NiCl adsorbed on the H-precovered (2.6 nm⁻²), Ni/Si-terminated NiSi(111) surface, slab cell with a surface area of 1.16 nm² | rev-vdW-DF2 (remark: the layer rearranges into a higher form than its reference, and a lower one may exist) | smallest bond length between Ni of the adsorbate and Si of the surface: 2.23 Å | shortest bond from adsorbate Ni to surface Ni: 2.50 Å | smallest bond length between Cl of the adsorbate and Si of the surface: 2.22 Å | internal Ni-Cl bond length of the adsorbate: 2.31 Å